DFT results

At the rev-vdW-DF2 level, gaseous FeMn(acac)3(hfac)2 (from the crystal with space group P-1, Z = 2 per primitive cell, ordered model of the disordered structure) shows a μ of 8.89 D, a Mn-O bond length (avg.) of 2.133 angstrom and a Fe-O bond length (avg.) of 2.024 angstrom.
At the ωB97M-V without VV10//ωB97X-D3(BJ) level, gaseous Pt(CO)2(NMe3) (name: dicarbonyl(trimethylamine)platinum) shows a dipole moment μ of 5.39 D.
According to ωB97X-D3(BJ), gaseous B(OCH3)3 has a μ of 0.00 D.